Ga2TeS (R3m, #160) (uniaxial strain ∥ [1-100]: -1%) was studied in HSE06+D3, where its cell volume per atom equals 26.3 Å^3/atom.
Ir4CoAl5 (P4/mmm, #123) was studied in DFT (PBEsol), where its cell volume per atom equals 13.0 Å^3/atom.